Simulation summary

- pristine (010) facet of β-phase Ga2O3, surface Ga atom (bonded to 4 O, and to Cl of the adsorbate; 0.3 Å below the adsorbate-free surface's top heavy atom) beside intact adsorbed MoO2Cl2, surface concentration Γ = 0.73 nm⁻²: r2SCAN ΔSCF on r2SCAN+rVV10 geometries (remark: its lab check passed, but had no case like this; the surface is metastable, as it has a lower form; its calibration, in a metal, may not carry over; at best metastable, as a reacted form is lower) EB(Ga 2p3/2) (adsorbate-free surface E_vac = 0, calibrated to one experimental line) 1123.09 eV
- GaN(10-10) with one NH2 adsorbed at each top-layer Ga site and one H at each top-layer N site, surface Ga atom (bonded to 3 N, and to O of the adsorbate; 1.9 Å below the adsorbate-free surface's top heavy atom) beside reacted O3 (split into H2NO (with NH2 from the slab, with no bond to the surface) and O2 (on Ga)), surface concentration Γ = 1.01 nm⁻²: r2SCAN ΔSCF on r2SCAN+rVV10 geometries (remark: its lab check passed, but had no case like this; its calibration, in a metal, may not carry over; other products may be lower) EB(Ga 2p3/2) (adsorbate-free surface E_vac = 0, calibrated to one experimental line) 1121.20 eV
- clean (110) surface of In0.5Ga0.5As, surface Ga atom (bonded to 2 As, and to O of the adsorbate; 0.8 Å below the adsorbate-free surface's top heavy atom) beside adsorbed atomic O, surface concentration Γ = 0.69 nm⁻²: PBEsol ΔSCF on r2SCAN+rVV10 geometries (remark: its lab check passed, but had no case like this; the alloy is an ordered stand-in; its calibration, in a metal, may not carry over; a bond of the surface opens) EB(Ga 2p3/2) (adsorbate-free surface E_vac = 0, calibrated to one experimental line) 1121.88 eV